We ran PBEsol on r2SCAN+rVV10 geometries on an unsupported (111) nanosheet comprising 6 cationic layers of m-Hf0.5Zr0.5O2 (P21/c) (Hf and Zr in alternate planes, bare, 2 La on Hf sites and 1 O vacancy per 49 Å² cell, dopants in the outermost cation layer) (remark: the same calculation in r2SCAN+rVV10 missed its lab check) and found that its segregation energy E_seg relative to the centre of the film (negative if favourable) is -1.531 eV per La.
We ran PBEsol on r2SCAN+rVV10 geometries on an unsupported (-111) nanosheet comprising 6 cationic layers of m-ZrO2 (P21/c) (without passivation, 1 La and 1 F on Zr and O sites respectively, in a 44 Å² cell, dopants in the subsurface cation layer) (remark: the same calculation in r2SCAN+rVV10 missed its lab check) and found that its segregation energy E_seg relative to the centre of the film (negative if favourable) is -0.108 eV per La.